Simulation summary

RbKO (F-43m) by HSE06 hybrid DFT → theoretical direct gap E<sub>g</sub>,dir 3.412 eV, median photon energy hν for optical transitions 9.281 eV
Ag<sub>5</sub>Sn<sub>2</sub> (P4/mmm, #123) by GGA-PBEsol → frequency of the lowest Γ-point optical mode (negative values denote imaginary frequencies) 67.01 cm^-1